DFT results

We ran r2SCAN with a full core hole on an O atom (neighbours Ga at 1.85 Å (which has 4 O), Ga at 1.87 Å (4 O), Zn at 1.90 Å (4 O)) in amorphous In-Ga-Zn-O (In:Ga:Zn = 1:1:2) (defect-free, quenched sample 7, 1 eV broadening, energy scale calibrated to ZnO's measured peak) (remark: not checked against measurements; a learned potential made the glass) and found that its peak cross-section of the O K-edge absorption (1st of 2 peaks) is 1.22 Mb and its peak cross-section of the O K-edge absorption (2nd of 2 peaks) is 0.34 Mb.
We ran r2SCAN with half a core hole on an O atom (neighbours Zn at 1.88 Å (which has 4 O), In at 2.10 Å (5 O), In at 2.13 Å (5 O)) in In-Zn-O in the amorphous phase (In:Zn at. ratio 1:2) (defect-free, quenched sample 4, 1 eV broadening, energy scale calibrated to ZnO's measured peak) (remark: not checked against measurements; a learned potential made the glass) and found that its peak cross-section of the O K-edge absorption (1st of 3 peaks) is 1.07 Mb, its peak cross-section of the O K-edge absorption (2nd of 3 peaks) is 1.04 Mb and its peak cross-section of the O K-edge absorption (3rd of 3 peaks) is 0.80 Mb.
When an O atom (of a hydroxyl; neighbours Zn at 2.07 Å (which has 4 O), In at 2.22 Å (6 O), In at 2.35 Å (6 O); H at 0.974 Å; 0.97 Å from the defect) at interstitial H (charge +1; as a hydroxyl; nearest metals Zn at 2.4 Å, In at 2.5 Å, Zn at 2.5 Å, In at 2.6 Å and Zn at 3.0 Å) in In-Zn-O in the amorphous phase (In:Zn at. ratio 1:3) (1 eV broadening, energy scale calibrated to ZnO's measured peak) is calculated with r2SCAN with half a core hole (remark: not checked against measurements; a learned potential made the glass), the peak cross-section of the O K-edge absorption (1st of 2 peaks) is 1.25 Mb and the peak cross-section of the O K-edge absorption (2nd of 2 peaks) is 1.25 Mb.
We ran LAK with a full core hole on r2SCAN geometries on an O atom (neighbours Ga at 1.87 Å (which has 4 O), Ga at 1.92 Å (4 O), In at 2.15 Å (6 O)) in amorphous In-Ga-Zn-O (In:Ga:Zn = 2:1:1) (defect-free, quenched sample 7, 1 eV broadening, energy scale calibrated to ZnO's measured peak) (remark: not checked against measurements; a learned potential made the glass) and found that its peak cross-section of the O K-edge absorption (1st of 2 peaks) is 1.12 Mb and its peak cross-section of the O K-edge absorption (2nd of 2 peaks) is 0.75 Mb.